{"compound": "Ti2PdCu", "space_group": "P4/mmm, #123", "method": "r2SCAN", "formation energy per atom [eV per atom]": -0.27}
{"compound": "LaPtSb", "space_group": "P63mc", "method": "MACE-MPA-0 (machine-learned potential)", "formation energy per atom [eV per atom]": -1.20}
{"compound": "Cu2SnS2Se", "space_group": "Imm2, #44", "method": "PET-MAD-S 1.6 (machine-learned potential)", "formation energy per atom [eV per atom]": -0.42}
{"compound": "Na2HgSiS2Se2", "space_group": "Fmm2", "method": "r2SCAN", "formation energy per atom [eV per atom]": -0.84}
{"compound": "CuAu2AsSe4", "space_group": "I-42m", "method": "HSE06", "formation energy per atom [eV per atom]": -0.03}
{"compound": "InGa3N4", "space_group": "P3m1", "method": "PBEsol", "formation energy per atom [eV per atom]": -0.38}
{"compound": "Ru3Al5", "space_group": "Amm2", "method": "MACE-MPA-0 (machine-learned potential)", "formation energy per atom [eV per atom]": -0.43}
{"compound": "Nb5Ga", "space_group": "Cmmm, #65", "method": "WC", "remark": "doubtful: it includes the strain energy of another functional's geometry", "formation energy per atom [eV per atom]": -0.13}
{"compound": "Ta5NbS6", "space_group": "P-31m, #162", "method": "LDA", "formation energy per atom [eV per atom]": -1.06}
{"compound": "Nb2GaC", "space_group": "R3m", "method": "vdW-DF2", "formation energy per atom [eV per atom]": -0.46}
{"compound": "Cs2Ag2HfSeS3", "space_group": "P1", "method": "MACE-MPA-0 (machine-learned potential)", "formation energy per atom [eV per atom]": -1.05}
{"compound": "V3CrRu4", "space_group": "Im-3m, #229", "method": "PET-OMat-S (machine-learned potential)", "formation energy per atom [eV per atom]": -0.13}
{"compound": "Ti4AuSnC2", "space_group": "P-6m2, #187", "method": "rVV10", "formation energy per atom [eV per atom]": -0.67}
{"compound": "TiPd2Sn", "space_group": "P4/mmm, #123", "method": "HSE06", "remark": "doubtful: it includes the strain energy of another functional's geometry", "formation energy per atom [eV per atom]": -0.67}
{"compound": "Ta2Ru2PtCo3", "space_group": "C2/m, #12", "method": "OFR2", "formation energy per atom [eV per atom]": -0.27}
{"compound": "Ga2Al2AsP2Sb", "space_group": "Cmm2, #35", "method": "r2SCAN", "formation energy per atom [eV per atom]": -0.46}
{"compound": "Y2TeS", "space_group": "R3m", "method": "r2SCAN", "formation energy per atom [eV per atom]": -1.96}
{"compound": "Mg4Bi2AsPO12", "space_group": "Amm2, #38", "method": "SevenNet-l3i5 (machine-learned potential)", "formation energy per atom [eV per atom]": -2.09}
{"compound": "HfW3B4", "space_group": "Pmm2, #25", "method": "HSE06", "remark": "doubtful: it includes the strain energy of another functional's geometry", "formation energy per atom [eV per atom]": -0.53}
{"compound": "Al3Sn", "space_group": "Pm-3m, #221", "method": "r²SCAN+D3(BJ)", "formation energy per atom [eV per atom]": 0.23}
{"compound": "WTeCl4", "space_group": "P-1", "method": "LDA", "remark": "doubtful: it includes the strain energy of another functional's geometry", "formation energy per atom [eV per atom]": -0.80}
{"compound": "Sn4Se7S", "space_group": "R3m", "method": "HSE06", "formation energy per atom [eV per atom]": -0.38}
{"compound": "K2Tl3InBr6", "space_group": "C2", "method": "r2SCAN", "formation energy per atom [eV per atom]": -1.36}
{"compound": "Ga4NP2As", "space_group": "I-42m, #121", "method": "WC", "remark": "doubtful: it includes the strain energy of another functional's geometry", "formation energy per atom [eV per atom]": -0.31}
{"compound": "LiSrRhF6", "space_group": "P312", "method": "LDA", "formation energy per atom [eV per atom]": -2.88}
{"compound": "Li2NaInI4", "space_group": "P2/m, #10", "method": "LDA", "remark": "doubtful: it includes the strain energy of another functional's geometry", "formation energy per atom [eV per atom]": -1.25}
{"compound": "InGaB2N4", "space_group": "I-42m", "method": "LDA", "remark": "doubtful: it includes the strain energy of another functional's geometry", "formation energy per atom [eV per atom]": -0.55}
{"compound": "Cr2Co", "space_group": "Fd-3m, #227", "method": "RPA@r²SCAN", "remark": "doubtful: it includes the strain energy of another functional's geometry", "formation energy per atom [eV per atom]": 0.40}
{"compound": "YPt6B2", "space_group": "P6/mmm, #191", "method": "r2SCAN", "formation energy per atom [eV per atom]": -0.77}
{"compound": "BiSbS2Te", "space_group": "Cm", "method": "HSE06+D3(BJ)", "formation energy per atom [eV per atom]": -0.34}
{"compound": "AlSiP", "space_group": "R3m, #160", "method": "PBEsol", "formation energy per atom [eV per atom]": -0.33}
{"compound": "Y2La2ON3", "space_group": "Pm, #6", "method": "HSE06", "formation energy per atom [eV per atom]": -1.97}